First-principles data

According to r²SCAN, monoclinic platinum tin germanide Pt2SnGe2 (C2/m) has an electrons per atom (filled shells, Ge 4s) of 1.4, a band centre from the Fermi level (filled shells, Ge 4s) of -9.08 eV, an electrons per atom (filled shells, Ge 4p) of 2.6 and a band centre from the Fermi level (filled shells, Ge 4p) of -4.40 eV.
According to r2SCAN+rVV10, Cs6Cl5F (C2/m) has an electrons per atom (filled shells, Cs 5p) of 6.0, a band centre from the valence band top (filled shells, Cs 5p) of -5.87 eV, an electrons per atom (filled shells, Cl 3p) of 5.8, a band centre from the valence band top (filled shells, Cl 3p) of -0.31 eV, an electrons per atom (filled shells, F 2p) of 5.9 and a band centre from the valence band top (filled shells, F 2p) of -0.69 eV.
According to r²SCAN, Y2MgInN (P4/mmm) has an electrons per atom (filled shells, Y 4d) of 1.9, a band centre from the Fermi level (filled shells, Y 4d) of -2.49 eV, an electrons per atom (filled shells, In 5s) of 1.2, a band centre from the Fermi level (filled shells, In 5s) of -5.84 eV, an electrons per atom (filled shells, In 5p) of 2.9 and a band centre from the Fermi level (filled shells, In 5p) of -1.64 eV.
At the r²SCAN level, tetragonal Hf-Rh-Pt-Al compound HfRhPtAl (I-4m2) shows an electrons per atom (filled shells, Al 3p) of 2.3 and a band centre from the Fermi level (filled shells, Al 3p) of -4.06 eV.
According to r²SCAN, La3AcRu (C2/m) has an electrons per atom (filled shells, Ac 5f) of 0.2, a band centre from the Fermi level (filled shells, Ac 5f) of -1.31 eV, an electrons per atom (filled shells, Ru 4d) of 7.3 and a band centre from the Fermi level (filled shells, Ru 4d) of -2.38 eV.
According to r²SCAN, tetragonal La-Au-In compound LaAuIn5 (P4/mmm) has an electrons per atom (filled shells, La 5d) of 2.5, a band centre from the Fermi level (filled shells, La 5d) of -2.59 eV, an electrons per atom (filled shells, La 4f) of 0.2, a band centre from the Fermi level (filled shells, La 4f) of -1.08 eV, an electrons per atom (filled shells, Au 5d) of 9.5 and a band centre from the Fermi level (filled shells, Au 5d) of -5.50 eV.
At the r²SCAN level, orthorhombic La-Ag compound LaAg2 (Cmcm) shows an electrons per atom (filled shells, La 5d) of 2.5, a band centre from the Fermi level (filled shells, La 5d) of -2.00 eV, an electrons per atom (filled shells, La 4f) of 0.2, a band centre from the Fermi level (filled shells, La 4f) of -1.93 eV, an electrons per atom (filled shells, Ag 4d) of 9.8 and a band centre from the Fermi level (filled shells, Ag 4d) of -5.05 eV.
At the r2SCAN+rVV10 level, monoclinic Ba12Sb5P2 (C2/m) shows an electrons per atom (filled shells, Ba 5p) of 6.0, a band centre from the Fermi level (filled shells, Ba 5p) of -14.57 eV, an electrons per atom (filled shells, Sb 5s) of 1.8, a band centre from the Fermi level (filled shells, Sb 5s) of -8.82 eV, an electrons per atom (filled shells, Sb 5p) of 5.0 and a band centre from the Fermi level (filled shells, Sb 5p) of -2.02 eV.